- delta′-Ti2N in I41/amd, Sb substituting for Ti, 1 in 20: GGA-PBEsol ΔE_sub 4.37 eV
- K3Ni2F7 in #139, Cs_K center (9-fold site), 1 in 6: r2SCAN meta-GGA (remark: not the ground state) ΔE_sub 0.45 eV
- Ti5C4O in #166, P_C center (site 1 of 2), 1 in 16: r2SCAN meta-GGA ΔE_sub 1.67 eV
- ZrNb2WN4 in P3m1, Hf substituting for Nb (site 1 of 2), 1 in 8: GGA-PBEsol ΔE_sub -1.05 eV